Computed values

We ran DFT (r2SCAN) on the Si–F complex (Si_Y–F_O) in cubic Y2O3 (space group Ia-3) (charge -2, on the Y site with 6 O at 2.25 to 2.33 Å, atom: Y with 1 F at 2.19 Å and 5 O at 2.19 to 2.41 Å, 2.2 Å from the defect) and found that its Bader charge of Y (ground state) is 2.21 e and its change in the Bader charge of Y (from the perfect crystal) is 0.00 e.

When the Y–Ti complex (Y_Zr–Ti_Hf) in ordered Hf0.5Zr0.5O2 (space group Pc) (polar orthorhombic phase, Hf and Zr in alternate (001) planes, charge -1, atom: Y with 8 O at 2.18 to 3.04 Å, part of the defect) is calculated with DFT (r2SCAN), the Bader charge of Y (ground state) is 2.24 e.

We ran DFT (r2SCAN) on Y at a substitutional site (Y_Mo) in Mo (space group Im-3m) and found that its Bader charge of Y is 1.23 e, its magnetic moment of Y is 0 μB, its relaxation volume is 7.6 Å³ and its shortest Y-Mo distance is 2.81 Å.

We ran DFT (r2SCAN) on Y at a substitutional site (Y_Nb) in Nb (space group Im-3m) and found that its Bader charge of Y is 1.14 e, its magnetic moment of Y is 0 μB, its relaxation volume is 9.5 Å³ and its shortest Y-Nb distance is 3.00 Å.

When Y on Ti's site in amorphous Ru50Ti50 (mean over sites) is calculated with DFT (r2SCAN) (remark: a learned potential made the glass), the Bader charge of Y is 1.38 e, the Bader volume of Y is 13.6 Å³, the magnetic moment of Y is 0 μB and the distance from Y to its nearest atom is 2.68 Å.

We ran DFT (r2SCAN) on the Y–F complex (Y_Ge–F_O) in hexagonal GeO2 (charge 0, atom: Y with 3 O at 2.07 to 2.08 Å and 1 F at 2.21 Å, part of the defect) and found that its Bader charge of Y (ground state) is 2.25 e.

When Y diffusion by exchange with a vacancy in Ta (space group Im-3m) (Ta-site substitutional–vacancy pair, vacancy also on the Ta site) is calculated with DFT (r2SCAN), the Bader charge of Y (in the lowest state) is 1.14 e, the magnetic moment of Y (in the lowest state) is 0 μB, the relaxation volume (in the lowest state) is -0.2 Å³ and the shortest Y-Ta distance (in the lowest state) is 2.87 Å.